Computed values

YScInGaN4 (P2/m) by LDA -> E_form -1.08 eV/atom
Sb2SSeI2 (Pmn21), neutral Sb vacancy (5-fold site), 24-atom cell by LDA -> net spin magnetic moment per cell 0.998 Bohr magnetons, largest on-site spin moment 0.332 Bohr magnetons
TaGeSi (P3₂12), (0001) slab, 4.4 Å slab by PBEsol -> mean density of states in a window of roughly ±0.2 eV centred on EF 0.575 states/eV per atom
Si₃C (R3m) by MACE-MPA-0 (machine-learned potential) -> V/N 14.7 A^3/atom
Co2HfSi2 (I4/mmm), (100) surface, 3.7 Å film by PBE -> work function Φ 4.46 eV
rock-salt lithium chloride (Fm3̄m), Zn atom occupying a Li lattice site, 1/27 substitution by r2SCAN+D3(BJ)-ATM -> ΔE_sub 4.22 eV
Ti4Si3Ge (Fmmm), neutral Si vacancy (next to 2 Ge, 2 Si and 8 Ti), 32-atom cell by rev-vdW-DF2 -> mean density of states in a window of roughly ±0.4 eV centred on EF 0.713 states/eV per atom
TeO₂ (tellurium dioxide) (P4₃2₁2) by PBE -> cell parameter a 4.976 Å, cell parameter along the c axis 7.627 Å [experimental value: a = 4.81, c = 7.613 Å (paratellurite, tetragonal)]
Ba₂SrSn₃O₉ (P3̄m1) by MACE-MPA-0 (machine-learned potential) -> V/N 14.4 A^3/atom
Mo₂STe₃ (P3m1), neutral Te vacancy (site 2 of 3), 24-atom supercell by HSE06@PBE -> calculated largest energy gap near the Fermi level 0.663 eV, calculated ε(lowest unoccupied) − ε(highest occupied) 0.663 eV
Sc2Ni2Sn (P4/mbm), (100) surface, 3.6 Å film by PBE -> ⟨dNN⟩ 2.518 Å, slab thickness between the outermost nuclei 2.189 Å, closest atom–atom distance 2.491 Å
BiNbTe₄ (Imma) by AM05 (remark: doubtful: it includes the strain energy of another functional's geometry) -> E_form -0.20 eV/atom